DFT results

[ωB97X-D3(BJ)] gaseous TePhCl⁺, doublet, cation of: chloro(phenyl)tellurium: net Hirshfeld charge on the Te atom = 0.66 e, Hirshfeld group charge of Ph = 0.31 e, net Hirshfeld charge on the Cl atom = 0.04 e, Hirshfeld ρ_s(Te) = 0.66, Hirshfeld spin population of the Ph ligand = 0.25, Hirshfeld ρ_s(Cl) = 0.09